DFT results

At the ωB97M-V/C-PCM//B3LYP-D4 level, the aqueous cleavage of the Zr-O bond of Zr(OH)3-OZr(OH)3 (a cluster model of ZrO2) by NH2OH (by its O) (3 further explicit waters, etchant at 1 mol/L, an alternative to the lowest path found, a path on which the metal first binds the new group) (remark: this method missed its lab check; the metal has fewer neighbors than in many solids, so may react far more easily than its film; the metal may hold too few waters; ωB97M-V's barriers on metals are below measured ones; forms with a further bridge, which can be much lower, were left out) shows a Gibbs free energy barrier at 25 °C (largest rise from the reactants or any preceding minimum) of 94.4 kJ mol⁻¹. According to DLPNO-CCSD(T)/CBS//B3LYP-D4 plus ωB97M-V/SMD solvation, Si–Si bond scission by HF₂⁻ in water for the silicon model cluster Si(SiH₃)(OH)F–SiH₃ (1 M etchant, 3 more waters treated explicitly, associative channel, distinct from the lowest-lying path found) (remark: this method missed its lab check) has a Gibbs free energy barrier at 25 °C (largest rise from the reactants or any preceding minimum) of 58.9 kJ mol⁻¹. According to r2SCAN-D4/SMD//B3LYP-D4, aqueous Ge-Sn scission with F⁻ as the etching species (GeH₂(OH)-SnH₃ cluster for GeSn) (3 additional explicit water molecules, 1 M etchant, direct pathway without adduct formation) (remark: this method missed its lab check) has a Gibbs free energy barrier at 25 °C (largest rise from the reactants or any preceding minimum) of 111.6 kJ mol⁻¹ and a log10 of the Eyring rate constant per bond (s⁻¹) at 25 °C and 1 M etchant of -6.8. At the r2SCAN-D4/SMD//B3LYP-D4 level, the Si-Ge oxidation reaction of SiH₂(OH)-Ge(SiH₃)₃ (a molecular model of SiGe) with aqueous peroxyacetic acid (multistep oxidation in 1 M etchant with 3 extra explicit solvent waters) (remark: this method missed its lab check; ωB97M-V's barriers for Ge and SiGe are far above those from measured etch rates) shows a Gibbs free energy barrier at 25 °C (largest rise from the reactants or any preceding minimum) of 57.1 kJ mol⁻¹ and a log10 of the Eyring rate constant per bond (s⁻¹) at 25 °C and 1 M etchant of 2.8. At the r2SCAN-D4/SMD//B3LYP-D4 level, Ge-Ge bond cleavage in GeH₂F-GeH₃ (a cluster model of germanium) by HF₂⁻ in aqueous solution (plus 3 explicit H2O, etchant conc. 1 M, proceeding associatively) (remark: this method missed its lab check; ωB97M-V's barriers for Ge and SiGe are far above those from measured etch rates) shows a Gibbs free energy barrier at 25 °C (largest rise from the reactants or any preceding minimum) of 124.4 kJ mol⁻¹ and a log10 of the Eyring rate constant per bond (s⁻¹) at 25 °C and 1 M etchant of -9.0. According to LC-ωPBE-D3(BJ)/SMD//B3LYP-D4, Si-O bond breaking by OH⁻(aq) in SiO₂ modeled as a Si(OH)₂F-OSiH₃ cluster (plus 3 explicit H2O, etchant conc. 1 M, proceeding associatively) (remark: this method missed its lab check) has a Gibbs free energy barrier at 25 °C (largest rise from the reactants or any preceding minimum) of 55.2 kJ mol⁻¹ and a log10 of the Eyring rate constant per bond (s⁻¹) at 25 °C and 1 M etchant of 3.1. According to PBE0-D3(BJ)/SMD//B3LYP-D4, HF-mediated Ge–Si bond hydrolysis in GeH₂(SiH₃)–SiH₃ (SiGe cluster model) in water (3 additional explicit water molecules, 1 M etchant, direct pathway without adduct formation) (remark: this method missed its lab check; ωB97M-V's barriers for Ge and SiGe are far above those from measured etch rates) has a Gibbs free energy barrier at 25 °C (largest rise from the reactants or any preceding minimum) of 185.0 kJ mol⁻¹ and a log10 of the Eyring rate constant per bond (s⁻¹) at 25 °C and 1 M etchant of -19.6. At the ωB97M-V/SMD//B3LYP-D4 level, aqueous Ge–Ge bond scission in the Ge model cluster GeH₂(GeH₃)–GeH₃ by NH₃ (3 additional explicit water molecules, 1 M etchant, direct pathway without adduct formation) (remark: this method missed its lab check; ωB97M-V's barriers for Ge and SiGe are far above those from measured etch rates) shows a Gibbs free energy barrier at 25 °C (largest rise from the reactants or any preceding minimum) of 154.5 kJ mol⁻¹, a log10 of the Eyring rate constant per bond (s⁻¹) at 25 °C and 1 M etchant of -14.3 and a base-10 logarithm of the second-order rate constant per bond in L/(mol·s) from the Eyring equation at 25 °C and infinite dilution of -14.3. At the ωB97M-V/SMD//B3LYP-D4 level, the aqueous cleavage of the Si-N bond of Si(NH2)3-N(SiH3)2 (a cluster model of silicon nitride) by HF with HCl (3 further explicit waters, etchant at 1 mol/L, its parts already together, associative path) (remark: this method missed its lab check; probably overstates the barrier, as another protonated group would leave first; ωB97M-V's Si-N barriers are far below those from measured etch rates) shows a Gibbs free energy barrier at 25 °C (largest rise from the reactants or any preceding minimum) of 81.7 kJ mol⁻¹ and a log10 of the reaction rate per bond in 1/s from the Eyring equation at 25 °C with the preassociated etchant complex at 1 M of -1.5. At the ωB97M-V/SMD//B3LYP-D4 level, the aqueous cleavage of the Si-N bond of Si(OH)3-NH2 (a cluster model of silicon nitride) by water (helped by NH4⁺) (1 M etchant, 3 more waters treated explicitly, associative channel, distinct from the lowest-lying path found) (remark: this method missed its lab check; a structure keeps a stray imaginary mode; ωB97M-V's Si-N barriers are far below those from measured etch rates) shows a Gibbs free energy barrier at 25 °C (largest rise from the reactants or any preceding minimum) of 47.0 kJ mol⁻¹. According to ωB97M-V/SMD//B3LYP-D4, neutral Si–N bond hydrolysis in Si(CH₂SiH₃)(OH)₂–NHSiH₃ (SiCN cluster model) in water (neat H₂O, 3 added explicit H₂O, associative route other than the lowest-lying one located) (remark: this method missed its lab check; ωB97M-V's Si-N barriers are far below those from measured etch rates) has a Gibbs free energy barrier at 25 °C (largest rise from the reactants or any preceding minimum) of 99.0 kJ mol⁻¹. According to ωB97M-V/C-PCM//B3LYP-D4, Si-O hydrolysis aided by H2NCH2CH2NH2 (aqueous, SiO₂ modeled as the cluster Si(OH)F₂-OSiH₃) (plus 3 explicit H2O, etchant conc. 1 M, proceeding associatively) (remark: this method missed its lab check) has a free energy of activation ΔG_act (25 °C, max. rise from reactants or any prior minimum, even off-path) of 53.5 kJ mol⁻¹ and a log10 of the Eyring rate constant per bond (s⁻¹) at 25 °C and 1 M etchant of 3.4. At the r2SCAN-D4/SMD//B3LYP-D4 level, the aqueous oxidation of the Si-H bond of Si(GeH3)3-H (a cluster model of SiGe) by H2O2 (3 further explicit waters, etchant at 1 mol/L, multistep oxidation) (remark: this method missed its lab check) shows a Gibbs free energy barrier at 25 °C (largest rise from the reactants or any preceding minimum) of 102.2 kJ mol⁻¹ and a log10 of the Eyring rate constant per bond (s⁻¹) at 25 °C and 1 M etchant of -5.1. According to ωB97M-V/SMD//B3LYP-D4, the aqueous cleavage of the Si-N bond of Si(NH2)2(OH)-NH2 (a cluster model of silicon nitride) by F⁻ (3 further explicit waters, etchant at 1 mol/L, associative path) (remark: this method missed its lab check; ωB97M-V's Si-N barriers are far below those from measured etch rates) has a Gibbs free energy barrier at 25 °C (largest rise from the reactants or any preceding minimum) of 59.7 kJ mol⁻¹, a log10 of the Eyring rate constant per bond (s⁻¹) at 25 °C and 1 M etchant of 2.3 and a base-10 logarithm of the second-order rate constant per bond in L/(mol·s) from the Eyring equation at 25 °C and infinite dilution of 2.3. At the ωB97M-V/SMD//B3LYP-D4 level, the breaking of the silicon–silicon bond in Si(SiH₃)(OH)₂-SiH₃ (a molecular model of silicon) by the F⁻ anion with the NH₄⁺ cation in water (3 extra explicit H2O, [preassociated etchant] = 1 M, associative alternative to the lowest-energy path found) (remark: this method missed its lab check) shows a Gibbs free energy barrier at 25 °C (largest rise from the reactants or any preceding minimum) of 43.9 kJ mol⁻¹. According to ωB97M-V/C-PCM//B3LYP-D4, the aqueous cleavage of the Ge-Ge bond of GeH2(GeH3)-GeH3 (a cluster model of germanium) by HF2⁻ with NH4⁺ (3 further explicit waters, etchant at 1 mol/L, its parts already together, direct path with no adduct) (remark: this method missed its lab check; ωB97M-V's barriers for Ge and SiGe are far above those from measured etch rates) has a Gibbs free energy barrier at 25 °C (largest rise from the reactants or any preceding minimum) of 164.6 kJ mol⁻¹ and a log10 of the reaction rate per bond in 1/s from the Eyring equation at 25 °C with the preassociated etchant complex at 1 M of -16.0. According to ωB97M-V/C-PCM//B3LYP-D4, aqueous Si–Si bond cleavage in Si(SiH₃)(OH)₂-SiH₃ (a cluster model of silicon) by H2O with the assistance of HF (3 additional explicit water molecules, 1 M etchant, direct pathway without adduct formation) (remark: this method missed its lab check) has a Gibbs free energy barrier at 25 °C (largest rise from the reactants or any preceding minimum) of 112.5 kJ mol⁻¹ and a log10 of the Eyring rate constant per bond (s⁻¹) at 25 °C and 1 M etchant of -6.9. According to ωB97M-V/C-PCM//B3LYP-D4, Si-N bond scission by aqueous H₃PO₄ in Si(NHSiH₃)₂F-NHSiH₃ (a model cluster for Si3N4) (1 M etchant, 3 more waters treated explicitly, associative channel, distinct from the lowest-lying path found) (remark: this method missed its lab check; ωB97M-V's Si-N barriers are far below those from measured etch rates) has a Gibbs free energy barrier at 25 °C (largest rise from the reactants or any preceding minimum) of 55.8 kJ mol⁻¹. According to ωB97M-V/SMD//B3LYP-D4, F⁻-mediated aqueous Si–N bond hydrolysis in the Si(OH)₃-N(SiH₃)₂ cluster model of SiN_x (1 M etchant, 3 more waters treated explicitly, associative channel, distinct from the lowest-lying path found) (remark: this method missed its lab check; ωB97M-V's Si-N barriers are far below those from measured etch rates) has a Gibbs free energy barrier at 25 °C (largest rise from the reactants or any preceding minimum) of 103.4 kJ mol⁻¹. According to ωB97M-V/C-PCM//B3LYP-D4, the aqueous cleavage of the Si-O bond of Si(CH3)3-OSi(OH)3 (a cluster model of a silylated oxide or low-k film) by HF with acetic acid (3 extra explicit H2O, [preassociated etchant] = 1 M, associative mechanism) (remark: this method missed its lab check) has a Gibbs free energy barrier at 25 °C (largest rise from the reactants or any preceding minimum) of 112.1 kJ mol⁻¹ and a log10 of the reaction rate per bond in 1/s from the Eyring equation at 25 °C with the preassociated etchant complex at 1 M of -6.8. According to ωB97M-V/SMD//B3LYP-D4, Si–Ge bond oxidation in Si(GeH₃)(OH)₂-GeH₃ (SiGe cluster model) by aqueous Cl₂ (oxidation by a one-step mechanism, 1 mol dm⁻³ etchant, 3 explicit water molecules added) (remark: this method missed its lab check; ωB97M-V's barriers for Ge and SiGe are far above those from measured etch rates) has a Gibbs free energy barrier at 25 °C (largest rise from the reactants or any preceding minimum) of 78.0 kJ mol⁻¹, a log10 of the Eyring rate constant per bond (s⁻¹) at 25 °C and 1 M etchant of -0.9 and a base-10 logarithm of the second-order rate constant per bond in L/(mol·s) from the Eyring equation at 25 °C and infinite dilution of -0.9. According to PBE0-D3(BJ)/SMD//B3LYP-D4, neutral Si–Ge bond hydrolysis in Si(GeH₃)₃–GeH₃ (SiGe cluster model) in water (in neat water with 3 additional explicit waters, direct route without adduct formation) (remark: this method missed its lab check; rough, as its top isn't a saddle; ωB97M-V's barriers for Ge and SiGe are far above those from measured etch rates) has a Gibbs free energy barrier at 25 °C (largest rise from the reactants or any preceding minimum) of 144.9 kJ mol⁻¹ and a log10(k_Eyring/s⁻¹) per bond at 25 °C in pure water of -12.6. According to ωB97M-V/SMD//B3LYP-D4, Si–Si bond cleavage in the SiGe cluster model SiH₂(OH)-Si(SiH₃)₂GeH₃ by F⁻ in aqueous solution (plus 3 explicit H2O, etchant conc. 1 M, proceeding associatively) (remark: this method missed its lab check) has a Gibbs free energy barrier at 25 °C (largest rise from the reactants or any preceding minimum) of 33.5 kJ mol⁻¹, a log10 of the Eyring rate constant per bond (s⁻¹) at 25 °C and 1 M etchant of 6.9 and a base-10 logarithm of the second-order rate constant per bond in L/(mol·s) from the Eyring equation at 25 °C and infinite dilution of 6.9. At the PBE0-D3(BJ)/SMD//B3LYP-D4 level, the wet-etch step in which aqueous H₂O₂ breaks the Mo-O bond of the MoO₃ cluster model MoO₂(OH)-OMoO₂OH while keeping its own O-O bond (3 additional explicit water molecules, 1 M etchant, pathway in which the metal first binds the incoming group) (remark: this method missed its lab check; the metal has fewer neighbors than in many solids, so may react far more easily than its film; the metal may hold too few waters; ωB97M-V's barriers on metals are below measured ones; forms with a further bridge, which can be much lower, were left out) shows a Gibbs free energy barrier at 25 °C (largest rise from the reactants or any preceding minimum) of 45.8 kJ mol⁻¹ and a log10 of the Eyring rate constant per bond (s⁻¹) at 25 °C and 1 M etchant of 4.8. At the DLPNO-CCSD(T)/CBS//B3LYP-D4 plus ωB97M-V/SMD solvation level, the aqueous cleavage of the Si-N bond of Si(NH2)2F-NHSiH3 (a cluster model of silicon nitride) by OH⁻ (2 further explicit waters, etchant at 1 mol/L, an alternative to the lowest path found, associative path) (remark: this method missed its lab check; ωB97M-V's Si-N barriers are far below those from measured etch rates) shows a Gibbs free energy barrier at 25 °C (largest rise from the reactants or any preceding minimum) of 53.4 kJ mol⁻¹. At the r2SCAN-D4/SMD//B3LYP-D4 level, the aqueous cleavage of the B-N bond of B(OH)2-NHBH2 (a cluster model of boron nitride) by H3PO4 (plus 3 explicit H2O, etchant conc. 1 M, proceeding associatively) (remark: this method missed its lab check) shows a Gibbs free energy barrier at 25 °C (largest rise from the reactants or any preceding minimum) of 74.2 kJ mol⁻¹ and a log10 of the Eyring rate constant per bond (s⁻¹) at 25 °C and 1 M etchant of -0.2. At the r2SCAN-D4/SMD//B3LYP-D4 level, the aqueous HF + H₃PO₄ etch step that breaks the Si-O bond of the SiO₂ model cluster Si(OSiH₃)₂F-OSiH₃ (3 extra explicit H2O, [preassociated etchant] = 1 M, associative alternative to the lowest-energy path found) (remark: this method missed its lab check) shows a Gibbs free energy barrier at 25 °C (largest rise from the reactants or any preceding minimum) of 57.4 kJ mol⁻¹. At the DLPNO-CCSD(T)/CBS//B3LYP-D4 plus ωB97M-V/SMD solvation level, the aqueous cleavage of the Si-Si bond of Si(SiH3)(CH3)(OH)-SiH3 (a cluster model of silicon with carbon) by HF (plus 3 explicit H2O, etchant conc. 1 M, proceeding associatively) (remark: this method missed its lab check) shows a Gibbs free energy barrier at 25 °C (largest rise from the reactants or any preceding minimum) of 96.2 kJ mol⁻¹ and a log10 of the Eyring rate constant per bond (s⁻¹) at 25 °C and 1 M etchant of -4.1. At the ωB97M-V/SMD//B3LYP-D4 level, rupture of the silicon–oxygen bond of the low-k organosilicate model compound Si(OSiH₃)₂(CH₃)-OSiH₃ by the H₂F₃⁻ anion in an aqueous medium (plus 3 explicit H2O, etchant conc. 1 M, proceeding associatively) (remark: this method missed its lab check) shows a Gibbs free energy barrier at 25 °C (largest rise from the reactants or any preceding minimum) of 65.4 kJ mol⁻¹, a log10 of the Eyring rate constant per bond (s⁻¹) at 25 °C and 1 M etchant of 1.3 and a base-10 logarithm of the second-order rate constant per bond in L/(mol·s) from the Eyring equation at 25 °C and infinite dilution of 1.3. According to PBE0-D3(BJ)/SMD//B3LYP-D4, the cleavage of the In–Sb bond by H₃PO₄ in water for the InCl₂(H₂O)-SbH₂ cluster model of InSb (3 additional explicit water molecules, 1 M etchant, pathway in which the metal first binds the incoming group) (remark: this method missed its lab check; the metal has fewer neighbors than in many solids, so may react far more easily than its film; the metal may hold too few waters; ωB97M-V's barriers on metals are below measured ones) has a Gibbs free energy barrier at 25 °C (largest rise from the reactants or any preceding minimum) of 100.0 kJ mol⁻¹ and a log10 of the Eyring rate constant per bond (s⁻¹) at 25 °C and 1 M etchant of -4.7. According to PBE0-D3(BJ)/SMD//B3LYP-D4, the aqueous cleavage of the Sn-O bond of Sn(CH3)(OH)2-OSn(OH)2CH3 (a cluster model of a tin-oxo resist) by water (3 further explicit waters, in pure water, hydrolysis) (remark: this method missed its lab check; the metal has fewer neighbors than in many solids, so may react far more easily than its film; the metal may hold too few waters; ωB97M-V's barriers on metals are below measured ones; forms with a further bridge, which can be much lower, were left out) has a Gibbs free energy barrier at 25 °C (largest rise from the reactants or any preceding minimum) of 19.4 kJ mol⁻¹ and a log10(k_Eyring/s⁻¹) per bond at 25 °C in pure water of 9.4. At the ωB97M-V/C-PCM//B3LYP-D4 level, Ga–As bond oxidation in Ga(OH)₂(H₂O)-AsH₂ (GaAs cluster model) by aqueous H₂O₂ (multistep oxidation in 1 M etchant with 4 extra explicit solvent waters) (remark: this method missed its lab check; probably too high, as this functional overestimates saddles with a long O-O bond; the metal has fewer neighbors than in many solids, so may react far more easily than its film; the metal may hold too few waters; ωB97M-V's barriers on metals are below measured ones) shows a Gibbs free energy barrier at 25 °C (largest rise from the reactants or any preceding minimum) of 121.6 kJ mol⁻¹ and a log10 of the Eyring rate constant per bond (s⁻¹) at 25 °C and 1 M etchant of -8.5.